Calculated properties

compound; symmetry; theory; remark; formation energy [eV/atom]
orthorhombic Au2HgTe2; #59; SG4; -; 0.0
triclinic As4NbO4Ta3; #1; PBEsol; -; -1.3
monoclinic AsGa2In2P3; #6; PBEsol; -; -0.3
tetragonal CuNi2Si; #139; rev-vdW-DF2; -; -0.3
GdScO2; R-3m; MACE-MPA-0 (machine-learned potential); -; -3.0
Ga5AsSb4; Cm; PBEsol; -; -0.1
cubic CdTaTi2; #225; HSE06; doubtful: it includes the strain energy of another functional's geometry; 0.2
monoclinic AuBaNaSe2; #13; LDA; doubtful: it includes the strain energy of another functional's geometry; -1.1
ZnPb3S3Se; R3m; LAK; doubtful: it includes the strain energy of another functional's geometry; -0.6
tetragonal tantalum diantimonide (TaSb2); #129; MS1; -; 0.2
GaBNAs; Pmc21; LDA; -; -0.3
tetragonal Nb5Sn2Ta; #115; PBEsol; -; -0.2
trigonal N4Ti3W; #156; HSE06; -; -1.1
InHOS; P21/m; LDA; doubtful: it includes the strain energy of another functional's geometry; -1.2
hexagonal Cu3Ni2Pt; #187; HSE06; -; 0.1
tetragonal AlBGaInN4; #82; PET-OMAD-S (machine-learned potential); -; -0.6
tetragonal Al2As4MgSn; #121; r2SCAN; -; -0.5
CsLuSe2; P63/mmc; LDA; doubtful: it includes the strain energy of another functional's geometry; -1.7
monoclinic AgNi3Pd; #15; HSE06; -; -0.1
monoclinic NiPtTe4; #10; vdW-DF-C09; -; -0.2
Rh2ZnGa; P4/mmm; PET-MAD-S 1.6 (machine-learned potential); -; -0.7
rhombohedral InSe2Y; #160; PBEsol; -; -1.3
Ba3CaH4N4; I4mm; r2SCAN; -; -0.7
trigonal SnTe4Ti; #156; SevenNet-0 (machine-learned potential); doubtful: it includes the strain energy of another functional's geometry; -0.4